DFT results

When the third transition state in the aqueous cleavage of the Si-N bond of Si(OSiH3)3-NHSiH3 (a cluster model of silicon oxynitride) by H2PO4⁻ (3 further explicit waters, etchant at 1 mol/L, associative path; at this point: Si-N breaks) is calculated with B3LYP-D4/C-PCM, the Si-N distance (bond to the leaving group) is 2.444 Å and the magnitude of the imaginary frequency is 126 cm-1.

We ran r²SCAN on Al substituted for Si at the (211) twin boundary of C11b-type WSi2 (solute on the Si site 1.2 Å away from the interface plane, boundary area of 0.85 nm² per solute atom) (remark: not checked against measurements) and found that its segregation energy from a substitutional site in bulk WSi2 (negative if bound) is 0.12 eV.